Simulation summary

[PBEsol] quartz-type BAsO4 (space group P3121): ΔE_f = -1.72 eV atom⁻¹
[r²SCAN] TiNbB4 (space group Immm): ΔE_f = -0.95 eV atom⁻¹
[r2SCAN+rVV10] Cd3Ge4Te7 (space group No. 146): ΔE_f = -0.19 eV atom⁻¹
[r²SCAN] rock-salt AgBr (space group Fm-3m): ΔE_f = -0.46 eV atom⁻¹; vs experimental value: formation enthalpy = -100.37 kJ/mol (298 K)
[r²SCAN] CaNaAs (space group No. 62): ΔE_f = -1.02 eV atom⁻¹
[r2SCAN+rVV10] ScAlBr6 (space group P312): ΔE_f = -1.59 eV atom⁻¹
[r²SCAN] Na5NTe (space group No. 123): ΔE_f = -0.31 eV atom⁻¹
[r²SCAN] SnYLi2 (space group No. 225): ΔE_f = -0.46 eV atom⁻¹
[r²SCAN] γ-copper(I) chloride: ΔE_f = -0.55 eV atom⁻¹; vs experimental value: formation enthalpy = -137 kJ/mol (298 K)
[r2SCAN+rVV10] Li2TiSe3 (space group C2/m): ΔE_f = -1.37 eV atom⁻¹
[r2SCAN+rVV10] AlNaS2 (space group No. 33): ΔE_f = -1.41 eV atom⁻¹
[r²SCAN] Sr2HfSnO6 (space group P21/m): ΔE_f = -3.08 eV atom⁻¹